Formula, System, Functional, Remark, "lg(k_rev/s⁻¹) at 300 °C, site-normalised, unit coverages"
the reaction CH3CH2I* → CH2CH2I* + H* on Ru(0001) precovered with 2.5 acac per nm², "1.59 nm² cell, acac: acetylacetonate", harmonic transition-state theory on optB88-vdW//rev-vdW-DF2, "the same calculation in rev-vdW-DF2 missed its lab check on clean surfaces' barriers; an adsorbed state may be short-lived; the barrier may be too high, as the path starts above the reactants' lowest state", 3.2